Calculated properties

tetragonal MoPt6Au (space group #123) was studied in r²SCAN, where its mean Bader charge (Mo) equals 1.34 e, its mean Bader charge (Pt) equals -0.22 e and its mean Bader charge (Au) equals -0.02 e.